PBE0-D3(BJ)//ωB97X-D3(BJ) gives dissociative electron ionisation of an isolated CHF₂CF₂CH₂F molecule into CH₂FCF₂⁺, neutral CHF₂ and 2 outgoing electrons (parent molecule: 1,1,2,2,3-pentafluoropropane) a thermochemical reaction threshold ΔE(0 K) of 12.03 eV.
r2SCAN+rVV10 predicts that Ta(NMe2)5 adsorbed on hydroxylated α-Al2O3(0001), with 15.3 bridging OH per nm² (non-dissociative adsorption, θ = 0.73 nm⁻²) has a minimum non-bonding H···H separation, adsorbate to surface of 2.01 angstrom.
r2SCAN gives a Zn atom (bonded to 4 O; 3.73 Å from the defect) at an O vacancy holding one H (charge -1; as H on metal; the missing O was bonded to 4 Zn; nearest metals Zn at 1.5 Å, Zn at 1.7 Å, In at 2.1 Å, Zn at 2.7 Å and Zn at 3.3 Å) in amorphous In-Ga-Zn oxide (In:Ga:Zn = 1:1:4) (remark: not checked against measurements; a learned potential made the glass; it may ionize in a larger cell; metals trap two of the electrons, and in HSE06 such forms are almost never as stable as charge +1; without the cell's charged background, about 0.2 eV higher per unit of positive charge; with the core hole its sign may differ) an initial-state ΔBE(Zn 1s) vs. the Zn mean in the defect-free film of -0.08 eV and an initial-state Zn 1s core-level binding energy shift relative to the same atom in the defect-free structure of 0.12 eV.
r2SCAN+rVV10 on rescaled PBEsol geometries predicts that adsorbed Cl* on the (111) facet of copper (Fm3̄m, no. 225) (stepped (332) slab, no reconstruction, step type: B (close-packed, triangular microfacet), terrace width: 11.7 Å, coverage: 1 Cl per 7.6 Å of step, site: step, bonded neighbors: 2 edge Cu) (remark: not checked against measurements) has a ΔE vs. lowest-energy terrace site of -0.27 eV.
scalar-relativistic r2SCAN gives an isolated pair of neutral Sb and Lu atoms (lowest electronic state found, positive if the Lu end is positive) a dipole moment at R = 0.9 Å of 5.73 D, a dipole moment at R = 1 Å of 5.60 D, a dipole moment at R = 1.1 Å of 5.37 D, a dipole moment at R = 1.2 Å of 2.59 D, a dipole moment at R = 1.3 Å of 2.63 D and a dipole moment at R = 1.4 Å of 2.51 D.
DD-PBE0 on HSE06 geometries predicts that S_O in monoclinic hafnium dioxide (charge -1, spin 1/2, on the O site with 3 Hf at a mean 2.08 Å, about C1 symmetry, nucleus: Hf with 7 O at 2.06 to 2.27 Å, 3.13 Å from the atom with the most spin) has a Voronoi spin population of the atom of 0.174 electrons.
RPBE predicts that pseudomorphic Re on W(100) (remark: the same calculation in r2SCAN+rVV10 missed its lab check on wetting) has a formation energy per atom of monolayer 1 relative to the unstrained bulk metal (negative = wetting) of -0.39 eV, an energy change per atom on transferring metal from its unstrained bulk to monolayer 2 of 0.30 eV, an energy change per atom on transferring metal from its unstrained bulk to monolayer 3 of 0.16 eV, an excess surface energy of the monolayer-covered substrate over the bare substrate, bulk-metal reference of -0.61 J/m², a per-atom atomization energy of the first adsorbed monolayer, to free atoms and the bare substrate of 7.43 eV and an energy per atom to bury the first monolayer beneath the top substrate layer of 0.36 eV.
r2SCAN gives an O atom (bonded to 3 Ga at 1.85 to 1.94 Å) in amorphous oxide of In and Ga in the atomic ratio 1:2 (non-defective cell, melt-quench realization 1) (remark: such values missed their lab check; a learned potential made the glass) a ¹⁷O quadrupolar coupling constant C_Q of 6.45 MHz and a η (EFG) of 0.33.
ωB97M-V/C-PCM//B3LYP-D4 predicts that the aqueous cleavage of the In-O bond of In(OH)2(H2O)-OIn(OH)2(H2O) (a cluster model of In2O3) by HBr (3 further explicit waters, etchant at 1 mol/L, its parts already together, a path on which the metal first binds the new group) (remark: this method missed its lab check; includes the metal's uptake of water; the metal may hold too few waters; forms with a further bridge, which can be much lower, were left out) has a ΔGRC relative to isolated reactants (T = 25 °C) of -102.9 kJ mol⁻¹, a ΔG of TS1 for In-Br bond formation at 25 °C with respect to the separate reactants of -107.9 kJ mol⁻¹, a Gibbs free energy change ΔG on going from the separated reactants to the second TS (In–O scission) at 25 °C of -116.1 kJ mol⁻¹ and a Gibbs energy ΔG of the post-reactive complex relative to the reactants at infinite separation (25 °C) of -114.3 kJ mol⁻¹.
r2SCAN predicts that zinc-blende-type GaN alloyed with Sc at a cation fraction of 8.33% (fully relaxed, single Ga₄₄Sc₄N₄₈ SQS) (remark: not checked against measurements) has an energy relative to the wurtzite phase of 22.7 meV per formula unit.
PBE0-D3(BJ)//ωB97X-D3(BJ) predicts that the gas-phase ion-pair formation e⁻ + TiCl(OMe) → TiCl⁺ + OCH3⁻ + e⁻ (remark: not checked against measurements) has a thermochemical reaction threshold ΔE(0 K) of 10.31 eV.
CCSD(T)//ωB97X-D3(BJ) predicts that dissociative electron capture by gaseous AlBrI to give AlBr⁻ and atomic iodine (remark: not checked against measurements) has a thermochemical reaction threshold ΔE(0 K) of 1.24 eV.
PBEsol + Landauer transport gives P at the (10-12)[1-210] symmetric tilt grain boundary in hcp Ru (substituting for Ru, 5.84 solute atoms per nm²) (remark: the same calculation in r2SCAN missed its lab check on pure metals' clean boundaries; may not be converged) a solute contribution to the specific grain boundary resistance of -0.080 fΩ m², a resistance-area product of 0.465 fΩ m², an average reflection probability R of 44.6 % and a conductance per area from the Landauer formula of 0.9601 ×10¹⁵ S/m².
HSE06 gives interstitial Ni in wurtzite CdS (P63mc) a nearest-neighbour Ni–S distance, charge state +2 of 2.26 angstrom and a nearest-neighbour Ni–S distance, charge state +1 of 2.28 angstrom.
RPBE//r2SCAN+rVV10 gives the reaction O-SiH(NMe2)2* + N2O → O-Si(NMe2)2(OH)* + N2 (oxidant's insertion; following O-H* + SiH(NMe2)3 → O-SiH(NMe2)2* + HNMe2; the grafted Si is bonded to one O of the surface) on α-cristobalite SiO2(101) with 4.9 single silanols per nm² (1.63 nm² cell) (remark: not checked against measurements) an Ea from the adsorbed state of 1.71 eV, a ΔETS with reactants at infinite separation as reference of 1.86 eV, a reverse reaction barrier relative to the adsorbed product state of 5.40 eV and a maximum uphill energy along the full pathway through desorption, from any state to any later one of 1.86 eV.
rev-vdW-DF2 gives the reaction CH3C(C)O* → CH3CO* + C* on Ni(111) a TS bond distance of the cleaving C–C bond of 2.06 angstrom, a rigid-slab imaginary frequency at the first-order saddle point, given as a positive number of 254 cm-1, a net charge on the adsorbate at the saddle point (Bader partitioning) of -0.69 e and a ZPE correction to the forward barrier of -0.06 eV.